First-principles data

## trigonal titanium oxide (TiO2) in P3_221, no. 154
revPBE results
relative energy E_rel (reference: P6222 structure): 0.00 meV atom⁻¹

## SnO2 in P3121
PET-OMAD-S (machine-learned potential) results
relative energy E_rel (reference: P6222 structure): -102.8 meV atom⁻¹

## hexagonal tungsten silicide (WSi2) in P6/mmm, no. 191
MACE-MPA-0 (machine-learned potential) results
relative energy E_rel (reference: P6222 structure): 593.1 meV atom⁻¹

## stishovite (SiO2)
PBEsol results
relative energy E_rel (reference: P6222 structure): 60.62 meV atom⁻¹

## tetragonal GeO2 in I4_1/amd, no. 141
r²SCAN results
remark: doubtful: it includes the strain energy of another functional's geometry
relative energy E_rel (reference: P6222 structure): -86.20 meV atom⁻¹